Simulation summary

According to LDA, SrC2-II in C2/c (-1% uniaxial strain along [001]) has an electron effective mass of 0.48 m_e.
According to PBE+D3(BJ), trigonal Cd2In2O5 in P-3m1 has an electron effective mass of 0.16 m_e.
According to PBEsol, orthorhombic Cd3MnTe4 in Pmm2 (ε_biax = +4.5% in the (001) plane, all other strains zero) has an electron effective mass of 0.09 m_e.
According to PBEsol, orthorhombic HfZrTi2O8 in Imm2 has an electron effective mass of 1.18 m_e.
At the mBJ level, orthorhombic ScPb2TaO6 in Pmm2 shows an electron effective mass of 0.39 m_e.
According to LDA, tetragonal magnesium metagermanate in I4/mcm (external pressure of 2.5 GPa) has an electron effective mass of 0.31 m_e.
At the PBE level, trigonal lithium hexafluorostannate in P-31m shows an electron effective mass of 0.80 m_e.
At the PBE level, Ba2SrHf3O9 in Cmmm shows an electron effective mass of 0.49 m_e.
According to optB88-vdW, orthorhombic Cs2PtBr3F3 in Fmm2 has an electron effective mass of 0.60 m_e.
At the PBEsol+D3(BJ) level, orthorhombic silicon diselenide shows an electron effective mass of 0.68 m_e.
At the mBJ level, hexagonal ordered Mg0.2Zn0.8O in P63mc shows an electron effective mass of 0.37 m_e.
At the PBE level, LaYSc2O6 in P4/mmm shows an electron effective mass of 0.64 m_e.